Calculations on a neutral Zn vacancy (V_Zn) (site 2 of 3) in Ba2Pt3PdZn4 (P-4m2, No. 115) (simulation box of 30 atoms) with rMS-RPBEl yield a density of states within about 0.4 eV of the Fermi level of 0.311 states/eV per atom. With r2SCAN meta-GGA, we obtain for Ge incorporated on the Al sublattice (Ge_Al) in Ba2ZnAl (R3m, No. 160) (substituted fraction x = 1/7) a density of states within about 0.4 eV of the Fermi level of 0.927 states/eV per atom. Calculations on a neutral Zn vacancy (V_Zn) in HfIr2Zn (Fm-3m, No. 225) (simulation box of 32 atoms) with HSE06 hybrid DFT (remark: doubtful) yield a density of states within about 0.4 eV of the Fermi level of 0.203 states/eV per atom. With r2SCAN-L, we obtain for Ga2AlTe4 (I-42m, No. 121) (remark: doubtful: it relaxed to a cell whose proportions differ from the given one's by over 8%) a density of states within about 0.4 eV of the Fermi level of 0.338 states/eV per atom. With AM05, we obtain for Fe substituting for Nb (4-fold site) in Nb3Si2 (P4/mbm) (16.7% Fe) a density of states within about 0.4 eV of the Fermi level of 0.643 states/eV per atom, a spin polarisation near the Fermi level of -13.46 %, a net spin moment of the cell of 1.925 μB and a largest spin moment on one atom of 1.981 μB. Calculations on La3W2N6 (I4/mmm, No. 139) with N12 yield a density of states within about 0.4 eV of the Fermi level of 0.412 states/eV per atom. Calculations on a neutral Ga self-interstitial (Ga_i) in La2Pd3Ga4Sn (P-4m2, No. 115) (simulation box of 30 atoms) with r2SCAN meta-GGA yield a density of states within about 0.4 eV of the Fermi level of 0.421 states/eV per atom. Calculations on a neutral Ag vacancy (V_Ag) in Ag4SnSe5 (I4/m, No. 87) (simulation box of 40 atoms) with DFT-LDA yield a density of states within about 0.4 eV of the Fermi level of 0.461 states/eV per atom. Calculations on a neutral N interstitial in Pt2PdSi4 (R-3m) (28-atom cell) with r2SCAN+rVV10+SOC yield a density of states within about 0.4 eV of the Fermi level of 0.307 states/eV per atom. With r2SCAN meta-GGA, we obtain for Sr4Ir4Ga2SiGe (I4mm) a density of states within about 0.4 eV of the Fermi level of 0.451 states/eV per atom and an energy of mixing from Sr2Ir2GaGe and Sr2Ir2GaSi in the P4mm structure of -1.033 meV/atom. Calculations on Ta9VMo6 (Cm) (far pair) with optB88-vdW yield a density of states within about 0.4 eV of the Fermi level of 0.906 states/eV per atom. Calculations on AgCuAl3 (I4mm, No. 107) with HSE06 hybrid DFT (remark: doubtful) yield a density of states within about 0.4 eV of the Fermi level of 0.287 states/eV per atom.